first saddle point on the reaction path for In–N bond rupture by HF in water-solvated In(OH)F(H2O)-NHIn(OH)2(H2O) (cluster model for InN), 3 further explicit waters, etchant at 1 mol/L, a path on which the metal first binds the new group; at this point: In-F forms and In-O breaks
functional: B3LYP-D4/C-PCM
d(In–N) for the bond to the leaving group: 2.175 Å
magnitude of the unstable-mode frequency: 116 cm^-1
In···F distance for the bond being formed: 2.603 Å
forming bond–leaving group bond angle: 85 °

low-density a-InGaZnO4 (ρ = 4.75 g/cm³), O atom (bonded to 1 Ga and 2 Zn at 1.84 to 2.00 Å), quenched, defect-free, sample ID 1
functional: r2SCAN
remark: such values missed their lab check; a learned potential made the glass
¹⁷O quadrupole coupling C_Q (eQV_zz/h): 5.47 MHz
EFG asymmetry parameter η: 0.54

regular O site near the interface between amorphous InGa3Zn2O8 and amorphous Al2O3 on top of it, 1.2 Å into the amorphous Al2O3 from interface 1, total charge +1, reaction: O-H → H on another O, sought towards the channel's middle
functional: HSE06
remark: one path at one site in one model; the reactants have a lower arrangement; the products have a lower arrangement; not checked against measurements
energy change of the reaction (products minus reactants): -0.59 eV

α-cristobalite SiO2(101) with 4.9 single silanols per nm², gain peak (mostly the O-H stretch of weakly hydrogen-bonded OH bonded to Si; the lower in wavenumber of 2 such) in the infrared difference spectrum (after less before, reacting groups only, field normal to the surface, 20 cm-1 line width) of the step O-H* + HfCl4 → O-HfCl3* + HCl, 1.6 nm² cell
functional: r2SCAN+rVV10
remark: not checked against measurements; the product may have lower forms
IR intensity gain per cell, expressed as a single line of equal peak height: 110 km/mol

fluorinated monoclinic ZrO2(-111), with 18.0 F per nm², etch step *ZrF4 + *O + HF(g) + H2O(g) → *ZrF4-F + *O-H + H2O(g) (HF splitting its H-F bond over ZrF4 and O, with H2O as the proton's relay), at a site with one Zr that starts bonded to O at 1.97, O at 1.99, O at 2.24, F at 2.02, F at 2.07, F at 2.16 and F at 2.36 Å, 1.33 nm² cell
functional: rev-vdW-DF2//r2SCAN+rVV10
remark: not checked against measurements; a barrierless path may exist; a better way to the gas may need less; a higher saddle may lie on the way; no saddle was found; the surface is metastable, as it has a lower form
activation energy E_a referenced to the path's starting point: 2.24 eV

clean β2(2×4) reconstruction of GaAs(001), reaction In(CH3)3(g) → In(CH3)2* + CH3* (dissociative adsorption) at the two atoms of one dimer (bare As and bare As), at a top dimer, A_cell = 2.55 nm²
functional: HSE06-D3(BJ)//r2SCAN+rVV10
remark: r2SCAN+rVV10 missed its lab check on barriers
activation energy from the adsorbed state: 1.25 eV
transition state energy with respect to the isolated reactants: 0.39 eV
barrier for the reverse reaction: 2.13 eV
energetic span of the reaction path (largest rise from any state to a later one): 1.25 eV

Si(001)/SiO2/HfO2 structure with aluminum incorporated in the gate dielectric, O atom (bonded to 2 Si at 1.60 to 1.67 Å with an angle of 137°; 3.2 Å from the defect's centre; 1.0 Å into the amorphous SiO2 from the Si/SiO2 interface at the channel's lower face) at a Si dangling bond (backed by three Si) (charge -1; 0.4 Å into the Si from the Si/SiO2 interface at the channel's lower face) in a stack
functional: r2SCAN ΔSCF on HSE06 geometries
remark: atoms' shifts narrowly missed their lab check; one small model of the interface
O 1s core-level shift relative to the mean binding energy inside the defect-free amorphous SiO2 on the channel's upper face: -1.14 eV

gas-phase dissociative ionization e⁻ + C2F5CH=CH2 → CF3CF2CHCH⁺ (rearranged) + H + 2 e⁻, parent molecule: 3,3,4,4,4-pentafluoro-1-butene
functional: r2SCAN-D4//ωB97X-D3(BJ)
0 K thermochemical threshold energy: 13.00 eV

Cl-covered Si(001)-2×1, reaction AsH3(g) + Cl* → AsH2* + HCl(g) (exchange with a surface group; the two bonds swap partners) at a surface Ge atom next to Ge, slab model with a 2.36 nm² lateral cell
functional: HSE06-D3(BJ)//r2SCAN+rVV10
remark: not checked against measurements; includes a rearrangement after desorption
product desorption energy: -0.17 eV

fourth transition state in the aqueous cleavage of the Si-N bond of SiH(NH2)2-NHSiH3 (a cluster model of hydrogen-rich nitride or polysilazane) by water (helped by H3PO4), 3 further explicit waters, etchant at 1 mol/L, associative path; at this point: H transfer
functional: B3LYP-D4/C-PCM
d(Si–N) for the bond to the leaving group: 1.818 Å
magnitude of the unstable-mode frequency: 757 cm^-1

interstitial H near the interface of SiO2 on the polar faces of 4H-SiC, 1.5 Å into the amorphous SiO2 from interface 2, the C face, (000-1), of 4H-SiC against SiO2, bonded to 2 O at charge +1, bonded to 1 O at charge -1
functional: HISS
remark: one site in one model; a metastable level in HSE06; the H stays a proton, with its electrons on the stack's own atoms; the same calculation in HSE06 missed its lab check
defect level (+1/0) above E_V of 4H-SiC: 2.38 eV

fluorosilicate glass (SiOF) with 7% F (modelled as Si36F8O68), one He atom, at one cell's lowest site, centred 3.12 Å from the nearest atom of the undisturbed glass, closest contact He to O 3.14 Å
functional: rev-vdW-DF2 on r2SCAN+rVV10 geometries
remark: not checked against measurements; the glass is a bond-switching model
E_sol (vs. free gas, < 0 if bound): -0.05 eV

free pair of neutral rubidium and cadmium atoms, Φ = V/V_C, with V_C the bare-nucleus Coulomb repulsion, lowest electronic state found
functional: scalar-relativistic r2SCAN
remark: not checked against measurements
Coulomb screening factor for atoms 1.3 Å apart: 0.00314
Coulomb screening factor for atoms 1.4 Å apart: 0.00234
Coulomb screening factor for atoms 1.5 Å apart: 0.00176
Coulomb screening factor for atoms 1.6 Å apart: 0.00133
Coulomb screening factor for atoms 1.8 Å apart: 0.000784
Coulomb screening factor for atoms 2 Å apart: 0.000483

gas-phase reaction InCl2(O2CH) → InCl2 + O2CH
functional: PBE0-D3(BJ)
remark: not checked against measurements
bond dissociation energy at 298 K (as an enthalpy): 367.6 kJ/mol
molar reaction entropy Δ_rS_m at 298 K and 1 bar: 185 J/(mol K)

aqueous conversion of [CeF3(H2O)3] (octahedral, doublet) to [CeF3(H2O)4] (capped trigonal prismatic, doublet), balancing H2O in the liquid state
functional: ωB97M-V/SMD//B3LYP-D4 with 12 explicit outer waters and a learned potential's vibrations
remark: not checked against measurements; unsure by about 10 kJ/mol
ΔG° at 25 °C: 2.0 kJ/mol

elementary step CH3OH* → CH3O* + H* on CH2CHCH2-covered Rh(111) with 3.0 preadsorbed CH2CHCH2 per nm², slab area 1.01 × 10⁻¹⁴ cm² per cell
functional: harmonic transition-state theory on RPBE//rev-vdW-DF2
remark: the reactant is unbound in this method, so this means little
log₁₀ of the forward rate constant k_f (s⁻¹) at 200 °C: 2.8
log₁₀ of the forward rate constant k_f (s⁻¹) at 300 °C: 4.3
log₁₀ of the forward rate constant k_f (s⁻¹) at 400 °C: 5.3

an isolated pair of neutral S and Cs atoms, lowest electronic state found, relative to the separate atoms
functional: scalar-relativistic PBE0
remark: not checked against measurements
interaction energy ΔE_int at 2 Å: 1.297 eV
interaction energy ΔE_int at 2.2 Å: -0.979 eV
interaction energy ΔE_int at 2.4 Å: -2.101 eV

m-HfO2(001)/a-SiO2 heterostructure, Si atom (bonded to 3 O at 1.63 to 1.64 Å and 1 Si at 2.30 Å; 1.4 Å from the defect's centre; 3.8 Å into the amorphous SiO2 from the interface) at an O vacancy (charge 0; 3.5 Å into the amorphous SiO2 from the interface) in a stack
functional: HSE06 ΔSCF
remark: atoms' shifts narrowly missed their lab check; one small model of the interface; the frozen core made Si's shifts 12% too large in test molecules
Si 2p BE shift (reference: mean peak position inside the amorphous SiO2, defect absent): -1.10 eV

hexagonal wurtzite ZnO(0001) surface hydroxylated with 5.6 bridge-bonded OH per nm², reaction OH* + aniline → NHPh* + H2O (surface group's replacement), slab model with a 1.08 nm² lateral cell
functional: r2SCAN+rVV10
remark: a more strongly bound state lies off this path; the polar slab has an unscreened field
ZPE correction to the activation barrier, relative to the adsorbed state: -0.09 eV
ZPE correction to the adsorption energy of the unreacted adsorbed state: 0.06 eV

As DB (neighbors: 2 Ga, 1 In) with F added, close to the interface between Al2O3 and In0.5Ga0.5As(110), 1.0 Å into In0.5Ga0.5As from interface 2, bottom In0.5Ga0.5As (110) face / Al2O3
functional: HSE06
remark: one site in one model; the site was built around H, so may be tight; a lower structure may be missing; the passivant doesn't stay bonded at the defect; the defect moves or rebonds away from this site; not checked against measurements
binding energy (positive if bound) relative to interstitial F 8.0 Å into the In0.5Ga0.5As (Fermi level at the CBM of In0.5Ga0.5As): 0.16 eV

Σ25 (430)[001] symmetric tilt grain boundary in rock-salt ZrN
functional: r2SCAN
remark: not checked against measurements
ideal work of cleavage of the bulk crystal on the GB planes: 5.08 J m⁻²

thermal atomic layer deposition of WSi2 from W(C6H6)2 followed by SiH3Cl on the Si-terminated (112) surface of tetragonal WSi2, doses: 10 Pa for 2 s then 100 Pa for 10 s, with 5 s purges
functional: a mean-field microkinetic model on rev-vdW-DF2 (worse than guessing on published processes)
remark: this model missed its lab check; the model has no sink for the precursor's carbon, so any that stays limits growth; some by-products' volatility is assumed; saturation is unsure, as dense layers rebuild the surface; no growth of WSi2, with solid SiC favoured; that may be false, as this functional puts deposition too far uphill; not yet steady
net areal density of Si atoms added per cycle at 400 °C: 0.00 atoms/nm²
net areal density of W atoms added per cycle at 400 °C: 0.00 atoms/nm²

perovskite-type AgNbO3, P21/c symmetry, cell clamped at its zero-stress size and shape, pseudocubic a ≤ b ≤ c, single domain, T = 0 K
functional: PBEsol
remark: the same calculation in r2SCAN+rVV10 missed its lab check; the field probably drives it into or near another form
large-signal permittivity along b over ±1 MV/cm: 265
field-induced polarization along b at 1 MV/cm: 23.33 μC/cm2
dielectric energy density at an applied field of 1 MV/cm in the b direction: 11.29 J/cm³

amorphous oxide with a metal composition of In:Ga:Zn = 4:2:3, O atom (bonded to 2 In and 1 Ga; 2.80 Å from the defect) at an O vacancy holding one H (charge +1; as H on metal; the missing O was bonded to 1 In, 1 Ga and 1 Zn; nearest metals Ga at 1.8 Å, In at 2.1 Å, Zn at 2.4 Å, In at 3.2 Å and Zn at 3.3 Å)
functional: r2SCAN
remark: such values missed their lab check; a learned potential made the glass
¹⁷O quadrupole coupling C_Q (eQV_zz/h): 4.61 MHz
EFG asymmetry parameter η: 0.36

rutile TiO2, substitutional copper impurity at the titanium site (Cu_Ti)
functional: r2SCAN with HSE06 band edges
remark: less sure for a partly filled d or f shell; the host's gap is unsure; this method missed its lab check
(-/2-) CTL above the VBM: 1.37 eV
(-/2-) CTL below the CBM: 2.00 eV
(2-/3-) CTL above the VBM: 2.41 eV
(2-/3-) CTL below the CBM: 0.97 eV

gas-phase reaction BiMe2(NH2) → BiMe2 + NH2
functional: a collision-limit estimate on PBE0-D3(BJ)
remark: not checked against measurements
log₁₀ of the upper-bound high-pressure-limit rate coefficient in s⁻¹ at 200 °C: -7.5
log₁₀ of the upper-bound high-pressure-limit rate coefficient in s⁻¹ at 300 °C: -3.2
log₁₀ of the upper-bound high-pressure-limit rate coefficient in s⁻¹ at 400 °C: -0.1

SeOF2 + O channel of gas-phase SeO2F2 dissociation
functional: B2GP-PLYP-D3(BJ)//ωB97X-D3(BJ)
remark: not checked against measurements
BDE(0 K): 2.04 eV

cleavage of the Zn–O bond of the Zn(OH)(H2O)2–OSn(OH)3 cluster by HF in aqueous solution (model of In, Ga, Zn or Sn oxide, e.g. IGZO or ITO), explicit solvation by 3 further H2O, 1 mol dm⁻³ etchant, mechanism in which the metal first coordinates the new ligand
functional: ωB97M-V/SMD//B3LYP-D4
remark: this method missed its lab check; the metal has fewer neighbors than in many solids, so may react far more easily than its film; the metal may hold too few waters; ωB97M-V's barriers on metals are below measured ones; forms with a further bridge, which can be much lower, were left out
Gibbs energy of activation at 25 °C taken as the largest increase from the reactants or any preceding minimum: 42.6 kJ/mol
common logarithm of the transition-state theory (TST) rate per bond per second in 1 molar etchant at 25 °C: 5.3

Ga substitutional at the Te site of freestanding single-layer GaTe
functional: rev-vdW-DF2
remark: such values missed their lab check
(0/-) CTL above the VBM: 0.78 eV
(0/-) CTL below the CBM: 0.67 eV
vacuum-referenced (0/-1) charge transition level: -4.71 eV

ZB AlN containing 33.3% erbium (cation basis), unstressed, disorder represented by a single Al32Er16N48 quasirandom cell
functional: PBEsol
remark: not checked against measurements
E − E_wz: 92.9 meV per formula unit

Si (Fd-3m) substitutionally doped with 1.5×10²¹ cm⁻³ Al (3.12 at.%), periodic charge-neutral doping, pristine r2SCAN lattice constants, SOC not included
functional: LAK on r2SCAN geometries
remark: the same calculation in HSE06 missed its lab check
optical effective mass of the undoped host at the same hole concentration in the rigid-band approximation: 0.409 m0
bare plasma frequency ω_p of the pristine host under rigid-band p-type doping to the same carrier density: 2.29 eV

step from cyclo[C(CH2CH2)CHCHCHCHCH]* and O* (initial state) to cyclo[C(CHCH2)CHCHCHCHCH]* and OH* (final state) on the Ru(10-15) facet
functional: rev-vdW-DF2
remark: not checked against measurements
ΔE_r (each adsorbed species calculated separately): -0.35 eV